Formula & Symmetry & Case & Theory & Result \\
\hline
Bi2O2Te & I4/mmm & +1.6% biaxial strain in the (110) plane & MN12-L & density of states within about 0.2 eV of the Fermi level 0.049 states/eV per atom \\
Hg$_{2}$S$_{2}$Te$_{3}$Zn$_{3}$ & #160 & biaxial ε$_{∥}$ = +1%, (10$\bar{1}$0) plane & N12-SX & calculated band gap 0.00 eV \\
LaAlIn2O6 & R-3 & - & HSE06 & calculated band gap 4.17 eV \\
Ca2Pd3Sb & R-3m & - & r²SCAN & resistivity from phonons at 300 K (in the basal plane) 23.50 μΩ cm; resistivity from phonons at 300 K (along c) 10.39 μΩ cm; electron-phonon coupling constant λ 0.298; electrons' mean free path at 300 K 10.02 nm \\